First-principles data

(1̄11) facet of monoclinic HfO₂, bare before replacement of O by 2 Cl at 3.1 nm⁻², recoil ejection of Hf from the surface, kick along the outward normal to the Hf atom, which has 4 Hf-O and 2 Hf-Cl bonds to the surface and lies 2.33 Å below the highest atom, 1.31 nm² cell at 0 K
functional: r²SCAN
average Hf-O bond length to the surface before the kick: 2.03 Å
average Hf-Cl bond length to the surface before the kick: 2.63 Å
pre-recoil Bader charge QB of the Hf that receives the kick: 2.54 e
average Bader charge on the bonded Cl neighbours prior to recoil: -0.68 e
average Bader charge on the bonded O neighbours prior to recoil: -1.29 e